{"formula": "MgZn4O5", "sg": "I-4", "case": "neutral Mg-on-Zn antisite, 30-atom cell, from the pure elements", "xc": "GGA-PBE", "remark": "doubtful: it includes the strain energy of another functional's geometry", "E_f [eV]": -2.25}
{"formula": "Mo2N3Ta", "sg": "Pmm2, No. 25", "case": "point defect Vac(N)⁰ (site 3 of 4), 24-atom cell, from the pure elements", "xc": "rev-vdW-DF2", "remark": "doubtful: it includes the strain energy of another functional's geometry", "E_f [eV]": 1.78}
{"formula": "graphite (C)", "sg": "P63/mmc", "case": "neutral C vacancy (site 1 of 2), 48-atom cell, from the pure elements", "xc": "rev-vdW-DF2", "E_f [eV]": 7.99}
{"formula": "ordered Hf0.6Zr0.4N", "sg": "R-3m, No. 166", "case": "point defect Vac(N)⁰ (site 1 of 3), 30-atom cell, from the pure elements", "xc": "optB88-vdW", "remark": "doubtful: it includes the strain energy of another functional's geometry", "E_f [eV]": 4.04}
{"formula": "N3NbTa2", "sg": "P-6, No. 174", "case": "point defect Vac(Ta)⁰ (6-fold site), 36-atom cell, from the pure elements", "xc": "PET-OMAD-S (machine-learned potential)", "E_f [eV]": 3.99}
{"formula": "orthorhombic SiSe2", "sg": "Ibam", "case": "neutral Si vacancy, 36-atom cell, Si-rich", "xc": "r²SCAN+D4", "remark": "doubtful: it includes the strain energy of another functional's geometry", "E_f [eV]": 4.01}
{"formula": "C5Ta2Zr3", "sg": "C2/m, No. 12", "case": "point defect Vac(C)⁰ (site 2 of 3), 30-atom cell, from the pure elements", "xc": "r²SCAN+SOC", "remark": "doubtful: it includes the strain energy of another functional's geometry", "E_f [eV]": 0.82}
{"formula": "wurtzite CdTe", "sg": "P63mc, No. 186", "case": "point defect Vac(Te)⁰, 36-atom cell, Te-rich", "xc": "PET-OMAD-S+D3(BJ) (machine-learned potential)", "E_f [eV]": 2.42}
{"formula": "As2Cu4P2Ti", "sg": "P4/mmm, No. 123", "case": "point defect As(Ti)⁰, 36-atom cell, from the pure elements", "xc": "PET-OMat-S (machine-learned potential)", "E_f [eV]": 3.36}
{"formula": "CNTi2", "sg": "R-3m, No. 166", "case": "point defect Vac(Ti)⁰, 28-atom cell, from the pure elements", "xc": "GGA-PBEsol", "E_f [eV]": 6.14}
{"formula": "HfO4W", "sg": "P4/mmm, No. 123", "case": "point defect Hf(W)⁰, 24-atom cell, from the pure elements", "xc": "PET-OMAD-S (machine-learned potential)", "E_f [eV]": -5.91}
{"formula": "C2NbV", "sg": "R-3m, No. 166", "case": "point defect Va(Nb)⁰, 28-atom cell, from the pure elements", "xc": "GGA-PBE", "remark": "doubtful: it includes the strain energy of another functional's geometry", "E_f [eV]": 4.21}